Calculated properties

| Crystal | Method | Remark | Result |
|---|---|---|---|
| Hf(10-10) deposited on ScTaO$_{4}$(010) | r²SCAN+rVV10 with HSE06 band edges | this method failed a lab check: a barrier's change between two metals on one substrate | E$_{c}$ − E$_{F}$ at the interface 0.81 eV; E$_{F}$ − E$_{v}$ at the interface 4.98 eV |
| WSi2 on GaP(110) | DFT (r2SCAN) | - | interface energy E$_{int}$ 1.72 J m⁻² |